BaInSb (Pnma), (100) surface, 8.2 Å film by HSEsol (remark: doubtful: it includes the strain energy of another functional's geometry) -> specific surface energy 0.72 J/m2
trigonal TaSi2 (P3212), Au atom occupying a Si lattice site (Au_Si), substituted fraction x = 1/18 by r²SCAN+D3(BJ) -> DOS within ~0.4 eV of EF 0.263 states/eV per atom
tetragonal MnFe7Pt3Ni3 (P4mm) by WC -> DOS within ~0.4 eV of EF 0.871 states/eV per atom, spin polarization ratio near the Fermi energy -32.33 %, maximum local spin moment 2.958 Bohr magnetons
BaGa3Al, slab cut parallel to the (100) plane, approximately 11 Å thick, with Sn on the outermost Al sites by DFT (PBEsol) -> work function φ 3.69 eV